crystal & space group & theory & result \\
\hline
monoclinic Bi2Mg & C2/m & r2SCAN+rVV10 & resistivity–mean free path product along the worst axis 22.2 ×10⁻¹⁶ Ω m² \\
Sr4Ga3Sn & Pmm2 & r2SCAN meta-GGA & resistivity–mean free path product along the worst axis 110 ×10⁻¹⁶ Ω m²; spin polarisation of the current -14 % \\
orthorhombic Rh3Ni3Mn2 & Pmmm & r2SCAN meta-GGA & resistivity–mean free path product along the worst axis 36.8 ×10⁻¹⁶ Ω m² \\
tetragonal Fe2YSi2 & I4/mmm & r2SCAN meta-GGA & resistivity–mean free path product along the worst axis 26.4 ×10⁻¹⁶ Ω m²; spin polarisation of the current 87 % \\